Simulation summary

DFT-HSE06 gives a neutral In vacancy (V_{In}) (site 2 of 2) in CaGaIn₆ in #123 (32-atom cell) an electronic density of states near the Fermi level (within about 0.4 eV) of 0.414 states/eV per atom.
DFT-PBEsol gives the (001) surface plane of CaIrP in #198 (9.2 Å film) an electronic density of states near the Fermi level (within about 0.2 eV) of 0.572 states/eV per atom.
M06-2X predicts that Ge substituting for O (site 3 of 3) in β-Y2Si2O7 in C2/m (14.3% Ge) has a computed largest gap near EF of 4.363 eV and a computed gap between the highest occupied and lowest unoccupied levels of 4.363 eV.
DFT-r2SCAN gives a neutral Pd vacancy (V_{Pd}) (site 1 of 2) in Pd₃Pt in #139 (32-atom cell) an electronic density of states near the Fermi level (within about 0.4 eV) of 1.597 states/eV per atom.
DFT-r2SCAN gives the (100) surface plane of CoMnSn₄ in #97 (12.9 Å film) an electronic density of states near the Fermi level (within about 0.2 eV) of 0.538 states/eV per atom, a spin polarization P close to the Fermi level of -25.57 % and a largest local magnetic moment (spin contribution) of 4.029 Bohr magnetons.
DFT-PBEsol gives the (10-10) surface of Fe in P6/mmm (4.5 Å film) a magnetic moment of 2.62 Bohr magnetons per atom.
r²SCAN+D3(BJ) predicts that MoReS₄ in #12 has a formation energy from the elements of -0.79 eV per atom.
DFT-HSE06 predicts that Pb₄S₃Se₂Sn₄Te₃ in #12 has a formation energy from the elements of -0.40 eV per atom.
DFT-r2SCAN gives the (010) surface plane of AuInTe₃Zr in #63 (22.4 Å film) a work function of 4.10 eV.
DFT-PBEsol predicts that the (100) surface plane of Cd₂S₄SeZn₃ in #119 (7.9 Å film) has an IP of 5.83 eV.
HISS gives the (112̄0) surface plane of CdMgS₂ in #160 (10.2 Å film) a computed bandgap of 3.64 eV.
DFT-r2SCAN gives CaZn2Sn2 in P4/nmm an electronic density of states near the Fermi level (within about 0.4 eV) of 0.207 states/eV per atom.
r²SCAN+D3(BJ) predicts that a 2D sheet of Hf₃S₅Se₅Zr₂ in #8 (1 layer) (remark: doubtful) has a me* of 0.42 mₑ.
DFT-PBEsol gives the (010) surface plane of Ba₆F₂NO₃ in #12 (5.9 Å film) a specific surface energy of 0.49 J/m2.
HISS predicts that the (11-20) surface of Ga4AlN2As3 in R3m (7.3 Å film) has an IP of 5.68 eV.
WC predicts that Al₆La₂Pd₅Pt₃ in #6 (remark: doubtful: it includes the strain energy of another functional's geometry) has an alloy formation enthalpy from the R3̄m parent compounds LaPt₄Al₃ and LaPd₄Al₃ of 31.25 meV atom⁻¹.
DFT-PBEsol gives Cl substituting for O (next to 1 Ca, 1 Te and 1 Zr) in CaZr2TeO8 in Cmmm (1 in 16) an energy of substitution of 2.48 eV.
HISS gives MgO₃V in #63 a computed gap between the highest occupied and lowest unoccupied levels of 5.391 eV and a largest local magnetic moment (spin contribution) of 0.798 Bohr magnetons.
r²SCAN+SOC predicts that a neutral Se vacancy (site 5 of 6) in Cd7ZnS2Se6 in Pm (32-atom cell, from the pure elements) (remark: doubtful: it includes the strain energy of another functional's geometry) has a formation energy E_f of 3.20 eV.
DFT-PBEsol predicts that the (101) surface plane of Au₄NiY₅ in #123 (3.4 Å film) has a work function of 3.52 eV.
DD-r²SCANH gives an Er-for-La substitution (Er_{La}) in delafossite CuLaO₂ (1 in 13) a net spin magnetization integrated over the cell of 3 Bohr magnetons and a largest local magnetic moment (spin contribution) of 2.981 Bohr magnetons.
DFT-r2SCAN predicts that the (010) surface plane of AlIn₂P₃ in #8 (18.3 Å film) has an IP of 5.57 eV.
HSE12s gives FeO₆Sc₂Sr in #148 a largest local magnetic moment (spin contribution) of 3.950 Bohr magnetons.
DFT-HSE06 gives a F-for-S substitution (F_{S}) (next to 2 Hf and 1 Zr) in a sheet of HfS₂Se₂Zr (1 in 12) (remark: doubtful: it includes the strain energy of another functional's geometry) an energy of substitution of -1.64 eV.